Calculated properties

RPBE on r2SCAN geometries gives dissolved Sb in ZrC (Fm-3m, cubic) (element-rich limits at μ_i = μ_i(pure element) or where a vacancy formation energy reaches zero, other compounds neglected) (remark: the same calculation in r2SCAN missed its lab check) an equilibrium activation energy for diffusion by the C vacancy mechanism, relative to its most stable site (Zr-rich limit) of 2.93 eV and a Q (V_C mechanism, equilibrium, C-rich, from the most stable site) of 4.30 eV.
r2SCAN with HSE06 band edges predicts that an interstitial Zn atom in ordered Ga0.75Al0.25P (P-43m, cubic) (ordered alloy, under the most favorable growth conditions for the defect, Δμ_Zn = 0 eV relative to the elemental phase) (remark: a lower state may be missing; the guest may have taken a host atom's site; not checked against measurements) has a formation energy at the VBM for charge state 0 of 2.87 eV.
hybrid DFT (HSE06) predicts that an In atom (bonded to 5 O at 2.12 to 2.31 Å; 2.9 Å from the defect's centre; 3.5 Å into the amorphous In2O3 from the interface) at an O vacancy with 2 N in place of 2 O beside it (charge +6; 0.7 Å into the amorphous In2O3 from the interface) in a stack of amorphous In2O3 with an amorphous HfO2 overlayer (remark: one small model of the interface; includes a wider rearrangement of the stack; an unsure alignment; atoms move off their sites; the defect has rebonded away from its first site) has a ground-state In partial charge from intrinsic atomic orbitals of 1.26 e.
r2SCAN+rVV10//rev-vdW-DF2 gives CHCHC adsorbed on the Si/Ti-terminated Ti5Si3(0001) surface (remark: the same calculation in rev-vdW-DF2 missed its lab check; run without spin, with rev-vdW-DF2's change with spin added; the program warned about an electronic state) a ΔE_f [CH4(g)/H2(g) reference] of 2.37 eV.
r2SCAN+rVV10 gives layered hexagonal (held flat) AlN with Be on 16.7% of the cation sites and Zr on 16.7% of the cation sites (stress-free, one quasi-random Al32Be8Zr8N48 cell) (remark: not checked against measurements) an a of 3.309 angstrom and a lattice constant c of 4.349 angstrom.
rev-vdW-DF2 with spin-orbit coupling predicts that a stack of α-In2Se3 (fourfold side up), α-In2Se3 (fourfold side down) and α-In2Se3 (fourfold side down) (bottom to top) in AcBbA CaAbC BcCaB stacking (anion positions in capital letters, lowest atomic plane first) (remark: not checked against measurements; rough, as the gap is nearly or fully closed) has an atom-averaged electrostatic potential of layer 2 minus that of layer 1 (counting from the bottom) of 174.6 mV and an atom-averaged electrostatic potential of layer 3 minus that of layer 2 (counting from the bottom) of -759.9 mV.
HSE06 on r2SCAN geometries gives a Ga atom (bonded to 5 O; 3.91 Å from the defect) at an O vacancy holding two H (charge +2; as one H on metal and a hydroxyl; the missing O was bonded to 1 In, 2 Ga and 1 Zn; nearest metals Ga at 1.8 Å, Ga at 2.3 Å, In at 2.4 Å, Zn at 2.8 Å and Ga at 3.4 Å) in amorphous oxide with a metal composition of In:Ga:Zn = 2:3:1 (remark: such values missed their lab check; a learned potential made the glass) a NQCC C_Q for Ga-71 of -13.2 MHz.
LAK on r2SCAN geometries predicts that an O atom (bonded to 1 In and 2 Ga; 2.52 Å from the defect) at an O vacancy holding one H (charge -1; as H on metal; the missing O was bonded to 1 In and 2 Ga; nearest metals In at 1.7 Å, Ga at 1.9 Å, Ga at 1.9 Å, Ga at 3.2 Å and Ga at 3.6 Å) in amorphous oxide with a metal composition of In:Ga:Zn = 1:4:1 (remark: such values missed their lab check; a learned potential made the glass; metals trap two of the electrons, and in HSE06 such forms are almost never as stable as charge +1; the sign means little, as η is near 1) has a ¹⁷O C_Q of -4.18 MHz.